Task: estimate the DFT-PBE result for Cr3WO8 in Pm.
Answer: magnetic moment 0.6 Bohr magnetons per atom

Task: estimate the SCAN result for CdCo in P-6m2 (lattice fixed to that of CoZn).
Answer: magnetic moment 0.8 Bohr magnetons per atom

Task: estimate the DFT (LDA) result for Ge2V2Te5 in P-3m1.
Answer: magnetic moment 0.5 Bohr magnetons per atom

Task: estimate the DFT-PBE result for Co4WTi in F-43m.
Answer: magnetic moment 0.3 Bohr magnetons per atom

Q: What does DFT-PBE give for VScAs2 in R-3m?
A: The magnetic moment is 0.4 Bohr magnetons per atom.

Task: estimate the DFT-PBE result for Co3Ti3B in Fd-3m.
Answer: magnetic moment 0.2 Bohr magnetons per atom

Task: estimate the rev-vdW-DF2 result for MnBi2Se2Te2 in R3m (+2% biaxial strain in the (0001) plane).
Answer: magnetic moment 0.7 Bohr magnetons per atom

Task: estimate the PBE+rVV10L result for MnAu4O4 in I-42m.
Answer: magnetic moment 0.1 Bohr magnetons per atom

Q: What does DFT-PBEsol give for Co5Y in P6/mmm (-1% isotropic strain within the (0001) plane)?
A: The magnetic moment is 1.1 Bohr magnetons per atom.
In experiments on unstrained Co5Y (CaCu5 type, P6/mmm), the saturation moment per atom is 1.37 μB (1.4 K).

Task: estimate the DFT-PBE result for MoVSSe3 in P3m1.
Answer: magnetic moment 0.1 Bohr magnetons per atom

Task: estimate the DFT-PBE result for SnRuBa2O6 in Fm-3m.
Answer: magnetic moment 0.2 Bohr magnetons per atom

Task: estimate the DFT-PBE result for Mn2MgO4 in Cmc21.
Answer: magnetic moment 0.0 Bohr magnetons per atom
In experiments on Mn2MgO4 (phase not stated), the saturation moment per atom is 0.029 μB (4.2 K, approximate).

Q: What does RPBE give for VWO4 in P2/m (+1.5% [001] uniaxial strain)?
A: The magnetic moment is 0.0 Bohr magnetons per atom.

Task: estimate the revPBE result for NiPt2Fe in P4/mmm (strained +1.5% in shear between [100] and [001]).
Answer: magnetic moment 1.2 Bohr magnetons per atom

Task: estimate the DFT-PBEsol result for Fe2O3 in R-3c ((0001)-plane biaxial strain: -3%, cell clamped out of plane).
Answer: magnetic moment 0.4 Bohr magnetons per atom
In experiments on unstrained Fe2O3 (α (hematite), R-3c), the saturation moment per atom is 0.002 μB (in a saturating field, along perpendicular to [111], weak ferromagnetic moment of canted antiferromagnet).

Task: estimate the DFT-PBEsol result for Ni12FeMn3 in P4/mmm (+4.5% isotropic strain within the (001) plane).
Answer: magnetic moment 1.2 Bohr magnetons per atom

Task: estimate the LDA (VWN) result for Co2Ge in Pnma.
Answer: magnetic moment 0.2 Bohr magnetons per atom

Q: What does DFT-PBE give for Y2MnCoO6 in P-6m2 (remark: not the ground state)?
A: The magnetic moment is 0.6 Bohr magnetons per atom.

Task: estimate the PBE+U result for Pb3CoBa5O12 in Cm.
Answer: magnetic moment 0.1 Bohr magnetons per atom

Task: estimate the hybrid DFT (HSE06) result for HfCrCuSe4 in P2/m (-2% [001] uniaxial strain).
Answer: magnetic moment 0.4 Bohr magnetons per atom

Q: What does DFT-PBEsol give for Pd5PtFeMn in Pmmm (lattice fixed to that of MnFePtNi5)?
A: The magnetic moment is 1.0 Bohr magnetons per atom.

Task: estimate the DFT-PBEsol result for NiPtCo2Fe4 in Amm2 (under uniaxial strain of -3.6% in the [100] direction, other dimensions fixed).
Answer: magnetic moment 1.8 Bohr magnetons per atom

Task: estimate the DFT (r2SCAN) result for Al2NiCo in R3m.
Answer: magnetic moment 0.5 Bohr magnetons per atom

Q: What does DFT (LDA) give for MnPSe3 in C2/m (lattice fixed to that of MnPTe3)?
A: The magnetic moment is 0.0 Bohr magnetons per atom.